| compound | symmetry | case | method | theoretical lowest direct band-gap energy E_dir [eV] |
|---|---|---|---|---|
| O3 Se1 Sr1 | Pnma | (100) face, t_film = 6.2 Å | vdW-DF-cx | 4.984 |